| compound | space group | method | V/N [Å^3/atom] |
|---|---|---|---|
| HfZr2Se6 | P-31m | DFT-LDA | 24 |